We ran PBEsol+D3 on a S dopant on a P site (S_P) (site 2 of 4) in a sheet of SiP2 (1 in 32) (remark: doubtful) and found that its work function is 4.33 eV.
We ran HSE12s on the (11-20) surface of Cr2AlC in R-3m (8.4 Å film) (remark: doubtful) and found that its work function is 3.78 eV.
When a (101) slab of V2RhPd2 in I4/mmm, no. 139 (8.0 Å film) is calculated with DFT (PBEsol), the work function is 4.48 eV.
When a (10-10) slab of Zr6RuIn in R-3, no. 148 (11.7 Å film) is calculated with GAM, the work function is 3.46 eV.
We ran r2SCAN meta-GGA on a (101) slab of TaWSi4 in P4/mmm, no. 123 (12.0 Å film) and found that its work function is 5.05 eV.
We ran DFT (PBEsol) on a (11-20) slab of AuIn2SnBi in P3m1, no. 156 (4.5 Å film) (remark: doubtful) and found that its work function is 4.09 eV.
We ran optPBE-vdW on a (101) slab of IrNi4 in I4/m, no. 87 (9.0 Å film) and found that its work function is 5.03 eV.
When a (100) slab of SrMgAg5 in I-4m2, no. 119 (3.6 Å film) is calculated with HSE06 hybrid DFT, the work function is 4.08 eV.
When a (100) slab of Ag3Sn in I4/mmm, no. 139 (6.3 Å film) is calculated with DFT (PBEsol), the work function is 4.39 eV.
We ran HSE06 hybrid DFT on the (100) surface of SrCaNb2O6 in I-42m (11.2 Å film) and found that its work function is 2.42 eV.
When the (100) surface of Pd2In3 in P4/mbm (10.9 Å film) is calculated with v2-sregTM, the work function is 4.48 eV.
When a (110) slab of NbReS2Te2 in Imm2, no. 44 (5.1 Å film) is calculated with DFT (PBEsol), the work function is 4.88 eV.
When a (110) slab of Fe5Pt2PdNi2 in P4/mmm, no. 123 (5.6 Å film) is calculated with r2SCAN meta-GGA, the work function is 4.78 eV.
We ran DFT (PBEsol) on a (10-10) slab of Sc3O in R-3c, no. 167 (4.8 Å film) and found that its work function is 3.03 eV.
When a (11-20) slab of Zr2S3 in R-3, no. 148 (6.1 Å film) is calculated with r2SCAN meta-GGA, the work function is 4.36 eV.
When a (100) film of FePt2Ni8 (about 12 Å thick (on the ordered crystal's own axes), with Mn for the outermost Pt) is calculated with AM05, the work function is 3.52 eV.